DFT results

bare, unpassivated (100) TiN, surface Ti atom (bonded to 5 N, and to N of the adsorbate; 0.1 Å above the adsorbate-free surface's top heavy atom) beside intact adsorbed pyridine, adsorbed at a surface density of 0.86 × 10¹⁴ per cm² by r2SCAN ΔSCF on r2SCAN+rVV10 geometries (remark: its lab check passed, but had no case like this; its calibration, in a metal, may not carry over) -> EB(Ti 2p3/2) (EF = 0, calibrated to one experimental line) 455.13 eV
clean C54-TiSi2(001), surface Ti atom (bonded to H and 8 Si, and to C and In of the adsorbate; level with the adsorbate-free surface's top heavy atom) beside reacted InMe3 (split into C2H6In (on Si and Ti) and CH3 (on Si)), adsorbed at a surface density of 0.64 × 10¹⁴ per cm² by r2SCAN ΔSCF on r2SCAN+rVV10 geometries (remark: its lab check passed, but had no case like this; the thin slab distorts; the surface is metastable, as it has a lower form; its calibration, in a metal, may not carry over; other products may be lower) -> EB(Ti 2p3/2) (EF = 0, calibrated to one experimental line) 454.04 eV
metal-insulator-metal stack (amorphous HfO2, TiN(001) electrodes, O excess of 5.2 atoms/nm²), Ti atom (bonded to 5 N at 2.00 to 2.13 Å and 1 F at 2.17 Å; bonded to the added F; 4.1 Å into the electrode from the electrode's outer plane) at interstitial F (2.3 Å into the electrode from the electrode's outer plane) in a stack by LAK ΔSCF on r2SCAN geometries (remark: atoms' shifts narrowly missed their lab check; one small model of the interface; the stack has a lower, rebuilt form; includes a wider rearrangement of the stack; atoms move off their sites; a lower structure may be missing) -> EB(Ti 2p3/2) relative to EF, calibrated to one measured peak 454.83 eV, ΔEB(Ti 2p) relative to the electrode-interior average without the defect -0.10 eV